We ran DD-r2SCAN on a W_Hf-La_Hf pair in monoclinic hafnium(IV) oxide (global-minimum configuration found for each charge state) (remark: the supercell may bias an open shell's anisotropy; not checked against measurements) and found that its lowest principal value of the defect elastic dipole, q = -1, Fermi energy at the valence-band maximum (expansion positive) is 13.0 eV, its second-largest principal value of the elastic dipole tensor P_ij at q = -1 with the Fermi level at the valence band edge (positive sign for expansion) is 15.8 eV and its largest principal value of the elastic dipole tensor in charge state -1 with the Fermi level at the VBM (positive for lattice expansion) is 23.4 eV. When C on Al's site next to interstitial H in alpha-Al2O3 (R-3c) (in its lowest form at each charge) is calculated with hybrid DFT (HSE06) (remark: not checked against measurements), the lowest principal value of the force dipole tensor at defect charge q = 0 (positive when it dilates the crystal) is -3.8 eV, the intermediate principal elastic dipole component, charge 0 (sign convention: positive = expansive) is -3.8 eV and the maximum eigenvalue of the elastic dipole tensor P_ij for q = 0 (positive = expansive) is 15.0 eV. We ran DD-r2SCAN on a Ti_Si-C_Si pair in 4H-carborundum (global-minimum configuration found for each charge state) (remark: not checked against measurements) and found that its lowest principal value of the force dipole tensor at defect charge q = 0 (positive when it dilates the crystal) is -11.1 eV, its intermediate principal elastic dipole component, charge 0 (sign convention: positive = expansive) is -7.4 eV and its maximum eigenvalue of the elastic dipole tensor P_ij for q = 0 (positive = expansive) is -2.4 eV. We ran DFT (r2SCAN) on a N_i-Sc_Ga pair in gallium mononitride (global-minimum configuration found for each charge state) (remark: not checked against measurements) and found that its lowest principal value of the defect elastic dipole, q = -1, Fermi energy at the valence-band maximum (expansion positive) is 14.3 eV, its second-largest principal value of the elastic dipole tensor P_ij at q = -1 with the Fermi level at the valence band edge (positive sign for expansion) is 17.1 eV and its largest principal value of the elastic dipole tensor in charge state -1 with the Fermi level at the VBM (positive for lattice expansion) is 29.1 eV. We ran DD-r2SCAN on a Zn_Ga-Ti_Ga pair in beta-gallium sesquioxide (global-minimum configuration found for each charge state) (remark: not checked against measurements) and found that its lowest principal value of the force dipole tensor at defect charge q = 0 (positive when it dilates the crystal) is 5.4 eV, its intermediate principal elastic dipole component, charge 0 (sign convention: positive = expansive) is 5.9 eV and its maximum eigenvalue of the elastic dipole tensor P_ij for q = 0 (positive = expansive) is 6.6 eV.